DFT results

Within harmonic transition-state theory on optB88-vdW//rev-vdW-DF2, the reaction Ir(CH2CHCH2)(CO)* → Ir(CO)* + CH2CHCH2* on Ir(211) (remark: the same calculation in rev-vdW-DF2 missed its lab check on barriers) is found to have a log10 of the forward rate coefficient in s⁻¹ at 200 °C of 11.0, a log10 of the forward rate coefficient in s⁻¹ at 300 °C of 11.3, a log10 of the forward rate coefficient in s⁻¹ at 400 °C of 11.5 and a log10 k_b (s⁻¹ per site, unit coverages) at 300 °C of 7.9. RuO3(OH)(a) + H(a) → RuO3(a) + H2O(a) on RuAl(100) (Al-terminated) was studied in harmonic transition-state theory on RPBE//rev-vdW-DF2 (remark: a much lower path may exist; probably too high; only an estimate, as no saddle converged), where its log₁₀(k_1/s⁻¹), forward step, per site with θ = 1 for each adsorbed reactant, T = 200 °C equals -10.0, its log₁₀(k_1/s⁻¹), forward step, per site with θ = 1 for each adsorbed reactant, T = 300 °C equals -5.7, its log₁₀(k_1/s⁻¹), forward step, per site with θ = 1 for each adsorbed reactant, T = 400 °C equals -2.6 and its log10 k_b (s⁻¹ per site, unit coverages) at 300 °C equals 3.3. Within harmonic transition-state theory on optB88-vdW//rev-vdW-DF2, splitting of SiH2OC(CH3)(CHC(CH3)(O))* on Rh(211) into co-product adsorbates acetylacetonate (acac*) and SiH2* (acac: acetylacetonate) (remark: the same calculation in rev-vdW-DF2 missed its lab check on barriers; the barrier may be too low, as DFT didn't follow the whole path) is found to have a log10 of the forward rate coefficient in s⁻¹ at 200 °C of 6.0, a log10 of the forward rate coefficient in s⁻¹ at 300 °C of 7.4, a log10 of the forward rate coefficient in s⁻¹ at 400 °C of 8.4 and a log10 k_b (s⁻¹ per site, unit coverages) at 300 °C of 6.7. the reaction Al(EtCp)Cl2* → Al(EtCp)Cl* + Cl* on Al/Ir-terminated IrAl(110) was studied in harmonic transition-state theory on rev-vdW-DF2 (remark: this method missed its lab check on barriers), where its log10 of the forward rate coefficient in s⁻¹ at 200 °C equals 8.5, its log10 of the forward rate coefficient in s⁻¹ at 300 °C equals 9.3, its log10 of the forward rate coefficient in s⁻¹ at 400 °C equals 9.8, its log10 k_b (s⁻¹ per site, unit coverages) at 300 °C equals 8.8 and its log10 of the reactive sticking probability at 300 °C equals 0.0. Within harmonic transition-state theory on rev-vdW-DF2, SiI2OCH3(a) → CH3O(a) + SiI2(a) at the Si-terminated TaSi2(10-12) surface (remark: this method missed its lab check on barriers) is found to have a log10 of the forward rate coefficient in s⁻¹ at 200 °C of 9.9, a log10 of the forward rate coefficient in s⁻¹ at 300 °C of 10.4, a log10 of the forward rate coefficient in s⁻¹ at 400 °C of 10.7 and a log10 k_b (s⁻¹ per site, unit coverages) at 300 °C of 10.5. Within harmonic transition-state theory on r2SCAN+rVV10//rev-vdW-DF2, AlBr2I(ads) → AlBr2(ads) + I(ads) on Al-terminated γ-TiAl(110) (remark: the same calculation in rev-vdW-DF2 missed its lab check on barriers; the saddle is mainly another motion than the bond's breaking; the slab's lower magnetic state isn't used) is found to have a log10 of the forward rate coefficient in s⁻¹ at 200 °C of 11.5, a log10 of the forward rate coefficient in s⁻¹ at 300 °C of 11.6, a log10 of the forward rate coefficient in s⁻¹ at 400 °C of 11.7, a log10 k_b (s⁻¹ per site, unit coverages) at 300 °C of 11.2 and a log10 of the reactive sticking probability at 300 °C of 0.0. the reaction CH2CCH2* → CH2CCH* + H* on Mo(111) was studied in harmonic transition-state theory on rev-vdW-DF2 (remark: this method missed its lab check on barriers), where its log10 of the forward rate coefficient in s⁻¹ at 200 °C equals 11.6, its log10 of the forward rate coefficient in s⁻¹ at 300 °C equals 11.8, its log10 of the forward rate coefficient in s⁻¹ at 400 °C equals 11.9, its log10 k_b (s⁻¹ per site, unit coverages) at 300 °C equals 3.7 and its log10 of the reactive sticking probability at 300 °C equals 0.0. the reaction TaCl5* → TaCl4* + Cl* on N-terminated ε-TaN(10-11) was studied in harmonic transition-state theory on optB88-vdW//rev-vdW-DF2 (remark: the same calculation in rev-vdW-DF2 missed its lab check on barriers; it probably has a faster way to split), where its log10 of the forward rate coefficient in s⁻¹ at 200 °C equals 11.4, its log10 of the forward rate coefficient in s⁻¹ at 300 °C equals 11.5, its log10 of the forward rate coefficient in s⁻¹ at 400 °C equals 11.5, its log10 k_b (s⁻¹ per site, unit coverages) at 300 °C equals -4.0 and its log10 of the reactive sticking probability at 300 °C equals 0.0. Within harmonic transition-state theory on RPBE//rev-vdW-DF2, the reaction H2* + Br* → HBr* + H* on Si-terminated C54-TiSi2(111) (remark: DFT didn't follow the whole path) is found to have a log₁₀(k_1/s⁻¹), forward step, per site with θ = 1 for each adsorbed reactant, T = 200 °C of 0.0, a log₁₀(k_1/s⁻¹), forward step, per site with θ = 1 for each adsorbed reactant, T = 300 °C of 1.6, a log₁₀(k_1/s⁻¹), forward step, per site with θ = 1 for each adsorbed reactant, T = 400 °C of 2.7 and a log10 k_b (s⁻¹ per site, unit coverages) at 300 °C of 10.6. the reaction Ir(acac)* + H* → Ir* + Hacac* on Si-terminated IrSi(011) (axes b < a < c) (Hacac: acetylacetone (enol), acac: acetylacetonate) was studied in harmonic transition-state theory on r2SCAN+rVV10//rev-vdW-DF2 (remark: the same calculation in rev-vdW-DF2 missed its lab check on barriers), where its log₁₀(k_1/s⁻¹), forward step, per site with θ = 1 for each adsorbed reactant, T = 200 °C equals -5.3, its log₁₀(k_1/s⁻¹), forward step, per site with θ = 1 for each adsorbed reactant, T = 300 °C equals -2.1, its log₁₀(k_1/s⁻¹), forward step, per site with θ = 1 for each adsorbed reactant, T = 400 °C equals 0.2 and its log10 k_b (s⁻¹ per site, unit coverages) at 300 °C equals 6.4. the reaction SiCl3OH* → SiCl3* + OH* on Si-terminated hexagonal MoSi2(10-11) was studied in harmonic transition-state theory on rev-vdW-DF2 (remark: this method missed its lab check on barriers), where its log10 of the forward rate coefficient in s⁻¹ at 200 °C equals 4.5, its log10 of the forward rate coefficient in s⁻¹ at 300 °C equals 5.7, its log10 of the forward rate coefficient in s⁻¹ at 400 °C equals 6.6, its log10 k_b (s⁻¹ per site, unit coverages) at 300 °C equals 3.3 and its log10 of the reactive sticking probability at 300 °C equals -6.5. the surface reaction CH3N(C)CH2CCH2(ads) + O(ads) → CH3N(C)CH2CCH(ads) + OH(ads) on Ni(111) was studied in harmonic transition-state theory on optB88-vdW//rev-vdW-DF2 (remark: the same calculation in rev-vdW-DF2 missed its lab check on barriers), where its log₁₀(k_1/s⁻¹), forward step, per site with θ = 1 for each adsorbed reactant, T = 200 °C equals 4.4, its log₁₀(k_1/s⁻¹), forward step, per site with θ = 1 for each adsorbed reactant, T = 300 °C equals 5.9, its log₁₀(k_1/s⁻¹), forward step, per site with θ = 1 for each adsorbed reactant, T = 400 °C equals 7.0 and its log10 k_b (s⁻¹ per site, unit coverages) at 300 °C equals 1.4. C2H6* → 2 CH3* on the Si-terminated TiSi(210) surface (b < c < a) was studied in harmonic transition-state theory on optB88-vdW//rev-vdW-DF2 (remark: the same calculation in rev-vdW-DF2 missed its lab check on barriers), where its log10 of the forward rate coefficient in s⁻¹ at 200 °C equals -13.5, its log10 of the forward rate coefficient in s⁻¹ at 300 °C equals -9.1, its log10 of the forward rate coefficient in s⁻¹ at 400 °C equals -6.0, its log10 k_b (s⁻¹ per site, unit coverages) at 300 °C equals -3.6 and its log10 of the reactive sticking probability at 300 °C equals -20.8. the surface reaction HI* + O* → OH* + I* on the Si-terminated NbSi2(10-12) surface was studied in harmonic transition-state theory on r2SCAN+rVV10//rev-vdW-DF2 (remark: the same calculation in rev-vdW-DF2 missed its lab check on barriers; the surface itself rearranges), where its log₁₀(k_1/s⁻¹), forward step, per site with θ = 1 for each adsorbed reactant, T = 200 °C equals 11.5, its log₁₀(k_1/s⁻¹), forward step, per site with θ = 1 for each adsorbed reactant, T = 300 °C equals 11.6, its log₁₀(k_1/s⁻¹), forward step, per site with θ = 1 for each adsorbed reactant, T = 400 °C equals 11.7 and its log10 k_b (s⁻¹ per site, unit coverages) at 300 °C equals 1.6. the reaction H2* + Cl* → HCl* + H* on Al/Ni-terminated NiAl(110) precovered with 8.5 Cl per nm² (0.94 nm² surface supercell) was studied in harmonic transition-state theory on r2SCAN+rVV10//rev-vdW-DF2 (remark: the same calculation in rev-vdW-DF2 missed its lab check on clean surfaces' barriers; the barrier may be too high, as the path starts above the reactants' lowest state; the layer rearranges into a higher form than its reference, and a lower one may exist), where its log₁₀(k_1/s⁻¹), forward step, per site with θ = 1 for each adsorbed reactant, T = 200 °C equals -2.5, its log₁₀(k_1/s⁻¹), forward step, per site with θ = 1 for each adsorbed reactant, T = 300 °C equals -0.5, its log₁₀(k_1/s⁻¹), forward step, per site with θ = 1 for each adsorbed reactant, T = 400 °C equals 1.0 and its log10 k_b (s⁻¹ per site, unit coverages) at 300 °C equals 3.7. the decomposition of adsorbed Al(CH3CH(CH2)CH3)2(Me-amd) to adsorbed Al(CH3CH(CH2)CH3)(Me-amd) and CH3CH(CH2)CH3 on the (110) surface of RhAl terminated by aluminum and rhodium (Me-amd: N,N'-dimethylacetamidinate) was studied in harmonic transition-state theory on optB88-vdW//rev-vdW-DF2 (remark: the same calculation in rev-vdW-DF2 missed its lab check on barriers), where its log10 of the forward rate coefficient in s⁻¹ at 200 °C equals 9.5, its log10 of the forward rate coefficient in s⁻¹ at 300 °C equals 10.2, its log10 of the forward rate coefficient in s⁻¹ at 400 °C equals 10.7, its log10 k_b (s⁻¹ per site, unit coverages) at 300 °C equals 5.0 and its log10 of the reactive sticking probability at 300 °C equals 0.0.